Simulation summary

| Crystal | Space group | measured | Method | Remark | E_f [eV atom⁻¹] |
|---|---|---|---|---|---|
| tetragonal zinc oxide (ZnO) | P4_2/mnm | ZnO (P63mc): formation enthalpy = -1.8 eV/atom (298 K) | MACE-MPA-0+D3(BJ) (machine-learned potential) | - | -1.53 |
| monoclinic ordered Sn0.75Ge0.25S | Cm | - | DFT (r2SCAN) | doubtful: it includes the strain energy of another functional's geometry | -0.27 |
| tetragonal Mg2CdGeO4 | P4mm | - | rev-vdW-DF2 | - | -1.71 |
| Li2Cl3 | R-3c | - | AM05 | doubtful: it includes the strain energy of another functional's geometry | -1.17 |
| cubic Ba2AsSbS6 | Fm-3m | - | DFT (LDA) | - | -0.98 |
| hexagonal V2WP3 | P-62c | - | PET-OMAD-S (machine-learned potential) | - | -0.83 |
| monoclinic Nb2CN | C2/m | - | DFT (r2SCAN) | - | -0.97 |
| VSi5C6 | P-4m2 | - | AM05 | doubtful: it includes the strain energy of another functional's geometry | -0.10 |
| rhombohedral ordered Hf0.5Zr0.5O2 | R-3m | - | LAK | doubtful: it includes the strain energy of another functional's geometry | -3.81 |
| Sr2TiRuO6 | P4/mmm | - | TPSS | - | -2.54 |
| hexagonal MoAl5 | P6_322 | - | DFT-PBE | - | -0.25 |
| tetragonal SrPbZr2O6 | I-42m | - | WC | doubtful: it includes the strain energy of another functional's geometry | -3.15 |
| Ga2SeS | P-6m2 | - | rev-vdW-DF2 | - | -0.67 |
| rhombohedral In5NSb4 | R3m | - | TPSS | doubtful: it includes the strain energy of another functional's geometry | 0.18 |
| ScTaCl8 | P2 | - | LAK | doubtful: it includes the strain energy of another functional's geometry | -1.95 |
| trigonal Cd5HgSe5Te | P3m1 | - | PET-OMat-S (machine-learned potential) | - | -0.52 |
| tetragonal Fe6Al2C | P4/mmm | - | MACE-MPA-0 (machine-learned potential) | - | -0.20 |
| α-PbO2-type germanium dioxide | - | GeO2 (amorphous): formation enthalpy = -128.4 kcal/mol, or -1.856 eV/atom (298 K) | SevenNet-l3i5 (machine-learned potential) | - | -1.57 |
| VTi3Si3Ge | Pm | - | DFT-PBEsol | - | -0.52 |
| rhombohedral ZnHgF3 | R-3c | - | DFT-PBEsol | - | -1.64 |
| orthorhombic HfZrTi2O8 | Amm2 | - | SCAN | doubtful: it includes the strain energy of another functional's geometry | -3.52 |
| rhombohedral ScAsSe2Te | R3m | - | PBE+D3(BJ) | - | -0.73 |
| cubic LaTiO3 | Pm-3m | - | DFT (r2SCAN) | - | -3.48 |
| trigonal Mg3Zn3SSe5 | P3m1 | - | RPBE | - | -1.01 |
| orthorhombic EuCrPb3 | Pbcm | - | PBE+U | - | 0.08 |
| CdHgSeTe | P3m1 | - | DFT-PBEsol | - | -0.28 |
| trigonal Pb5HgSe5Te | P3m1 | - | PET-OMat-S (machine-learned potential) | - | -0.37 |
| rhombohedral ordered InP0.375As0.625 | R3m | - | DFT-PBEsol | - | -0.19 |
| Co4NiSi10 | Immm | - | LAK | doubtful: it includes the strain energy of another functional's geometry | -0.20 |
| SnCuO2 | P4/nmm | - | rev-vdW-DF2 | - | -0.99 |
| TiTaNbC3 | P3m1 | - | DFT (r2SCAN) | - | -0.85 |
| rhombohedral NiBi2SiO6 | R3 | - | DFT (r2SCAN) | doubtful: it includes the strain energy of another functional's geometry | -1.75 |